formula  space group  system  functional  result
lutetium cobalt germanide LuCo2Ge2  #139  -  r2SCAN  unit-cell edge length a 3.877 angstrom; cell length c 9.994 angstrom; crystal density 9.687 g cm⁻³; average nearest-neighbor distance 2.444 angstrom; minimum distance from Ge to its nearest neighbors 2.301 angstrom; maximum first-shell bond length around germanium 2.517 angstrom
intermetallic TiVMoCo  #216  -  MACE-MPA-0 (machine-learned potential)  lowest optical phonon frequency at Γ (imaginary shown as negative) 159.6 cm-1
cesium rubidium lanthanum oxide CsRbLa2O4  #187  under biaxial strain of +3% in the (0001) plane, other dimensions fixed  revM11  computed band gap E_g 9.4 eV
intermetallic Nb6WPt  #139  -  MACE-MPA-0 (machine-learned potential)  elastic stiffness coefficient c44 47.86 GPa; Poisson's ratio from the Hill-averaged bulk and shear moduli 0.383; polycrystalline P-wave velocity 5.249 km/s; transverse acoustic velocity v_T in polycrystalline form 2.289 km/s; θ_D^el 296.2 K
barium ruthenium phosphide BaRuP  #129  -  PBEsol  density of states N(E) averaged over approximately E_F ± 0.2 eV 0.666 states/eV per atom; Voigt–Reuss–Hill shear modulus 21.65 GPa; polycrystalline Young's modulus (Hill) 54.40 GPa; elastic stiffness coefficient c11 130.0 GPa; elastic stiffness coefficient c12 37.54 GPa; elastic stiffness coefficient c13 12.62 GPa
CdIn2PbCl6  R3  -  LDA  CBM effective mass 0.45 m0
rubidium cadmium bromide Rb2CdBr4  #139  -  HSE06  computed minimum direct energy gap 3.884 eV; Voigt–Reuss–Hill shear modulus 6.63 GPa; polycrystalline Young's modulus (Hill) 17.49 GPa; elastic stiffness coefficient c11 30.35 GPa; elastic stiffness coefficient c12 5.99 GPa; elastic stiffness coefficient c13 10.74 GPa
ε-FeSi-type NiSi  -  -  TASK  density of states N(E) averaged over approximately E_F ± 0.2 eV 0.290 states/eV per atom
Mg5Ag  R32  -  r2SCAN  intrinsic resistivity at 300 K 5 μΩ-cm
TiAs2O6F2  P-3  -  HSE06+D3  volume per atom 14 Å³/atom
Ba4N2Se  #63  -  GW (G₀W₀@r²SCAN)  computed band gap E_g 0.5 eV
SnGe  P3m1  +1.5% biaxial strain in the (11-20) plane  GFN1-xTB (tight binding)  lowest optical phonon frequency at Γ (imaginary shown as negative) 29.62 cm-1